r2SCAN on r2SCAN+rVV10 geometries predicts that a surface Ti atom (bonded to 5 O, and to Cl of the adsorbate; 0.7 Å below the adsorbate-free surface's top heavy atom; one of 2 alike) beside intact adsorbed AlCl3 on clean anatase TiO2(101) surface (at a coverage of 0.86/nm²) has a ground-state partial charge on Ti from Bader analysis of 2.28 e and a Bader charge of Ti with the core hole (hole charge included) of 2.07 e.

r2SCAN on r2SCAN+rVV10 geometries gives a surface Ti atom (bonded to 5 N, and to C of the adsorbate; 0.1 Å above the adsorbate-free surface's top heavy atom) beside intact adsorbed HCHO on clean TiN(100) surface (at a coverage of 0.86/nm²) a ground-state partial charge on Ti from Bader analysis of 1.89 e and a Bader charge of Ti with the core hole (hole charge included) of 1.52 e.

r2SCAN on r2SCAN+rVV10 geometries gives a surface Ti atom (bonded to 8 Si, and to O of the adsorbate; 0.1 Å above the adsorbate-free surface's top heavy atom) beside reacted W(CO)6 (split into C6O5W (on Si and Ti) and O (on Si and Ti)) on bare C54-TiSi2(001) (coverage 0.64 per nm²) (remark: the thin slab distorts; the surface is metastable, as it has a lower form; other products may be lower) a ground-state partial charge on Ti from Bader analysis of 1.31 e and a Bader charge of Ti with the core hole (hole charge included) of 0.91 e.

r2SCAN predicts that Ti on Ir's site in IrO2 (space group P42/mnm) has a Bader charge on Ti of 2.34 e, a Ti site moment, m(Ti) of 0 μ_B, a relaxation volume of -0.6 Å3 and a minimum Ti-O distance of 1.96 angstrom.